Computed values

SrCu2In (R-3m) by r²SCAN → elastic tensor component C11 124 GPa, elastic tensor component C12 58.5 GPa, elastic tensor component C13 16.5 GPa, elastic tensor component C33 72.8 GPa, elastic tensor component C44 12.8 GPa, elastic tensor component C14 -0.2 GPa
LiW6CCl18 (P1) by r²SCAN+U → elastic tensor component C44 6.9 GPa, elastic tensor component C55 7.0 GPa, elastic tensor component C66 8.1 GPa, elastic tensor component C14 -0.1 GPa, elastic tensor component C15 -0.3 GPa, elastic tensor component C16 -0.3 GPa
La6SbS5 (C2/m) by r²SCAN+rVV10 → elastic tensor component C44 64.6 GPa, elastic tensor component C55 65.0 GPa, elastic tensor component C66 44.6 GPa, elastic tensor component C15 -28.7 GPa, elastic tensor component C25 28.2 GPa, elastic tensor component C35 0.2 GPa
C10H23NOZn (P-1) by r²SCAN+rVV10 → elastic tensor component C11 21.2 GPa, elastic tensor component C12 7.4 GPa, elastic tensor component C13 4.4 GPa, elastic tensor component C22 15.7 GPa, elastic tensor component C23 5.7 GPa, elastic tensor component C33 23.1 GPa
SrAg3Ni4O12 (Im-3) by r²SCAN+U → elastic tensor component C11 284 GPa, elastic tensor component C12 118 GPa, elastic tensor component C44 90.6 GPa
Na4SeO5 (P-1) by r²SCAN → elastic tensor component C11 114 GPa, elastic tensor component C12 24.1 GPa, elastic tensor component C13 18.7 GPa, elastic tensor component C22 111 GPa, elastic tensor component C23 31.7 GPa, elastic tensor component C33 109 GPa
RhInGa (Pnma) by r²SCAN → elastic tensor component C11 159 GPa, elastic tensor component C12 131 GPa, elastic tensor component C13 94.8 GPa, elastic tensor component C22 189 GPa, elastic tensor component C23 110 GPa, elastic tensor component C33 196 GPa
C10H24N2O4 (C2/m) by r²SCAN+rVV10 (remark: elastically unstable) → elastic tensor component C46 2.9 GPa
CsCoF3 (C2/m) by r²SCAN+U → elastic tensor component C11 75.4 GPa, elastic tensor component C12 32.0 GPa, elastic tensor component C13 30.2 GPa, elastic tensor component C22 75.3 GPa, elastic tensor component C23 30.4 GPa, elastic tensor component C33 97.3 GPa
C6H8Cl2N2Pd (P2/c) by r²SCAN+rVV10 → elastic tensor component C11 22.5 GPa, elastic tensor component C12 5.5 GPa, elastic tensor component C13 15.0 GPa, elastic tensor component C22 51.1 GPa, elastic tensor component C23 3.7 GPa, elastic tensor component C33 30.6 GPa
ZnGaON (P3m1) by r²SCAN → elastic tensor component C11 267 GPa, elastic tensor component C12 133 GPa, elastic tensor component C13 97.0 GPa, elastic tensor component C33 234 GPa, elastic tensor component C44 59.0 GPa, elastic tensor component C14 -1.1 GPa
NaLiB2N2H10 (P-1) by r²SCAN+rVV10 → elastic tensor component C44 12.9 GPa, elastic tensor component C55 12.6 GPa, elastic tensor component C66 2.6 GPa, elastic tensor component C14 -2.4 GPa, elastic tensor component C15 -0.3 GPa, elastic tensor component C16 3.3 GPa
CuPtWO6 (Pc) by r²SCAN → elastic tensor component C46 -26.0 GPa
Cs3Nb2S11 (P21/c) by r²SCAN+rVV10 → elastic tensor component C11 26.9 GPa, elastic tensor component C12 14.4 GPa, elastic tensor component C13 12.2 GPa, elastic tensor component C22 30.9 GPa, elastic tensor component C23 10.0 GPa, elastic tensor component C33 29.0 GPa
Ba2SrAl2As4 (C2/m) by r²SCAN+rVV10 → elastic tensor component C11 83.3 GPa, elastic tensor component C12 19.5 GPa, elastic tensor component C13 20.4 GPa, elastic tensor component C22 95.4 GPa, elastic tensor component C23 26.3 GPa, elastic tensor component C33 84.7 GPa
SrAg2ZrF8 (Pmmm) by r²SCAN → elastic tensor component C44 15.7 GPa, elastic tensor component C55 28.2 GPa, elastic tensor component C66 14.3 GPa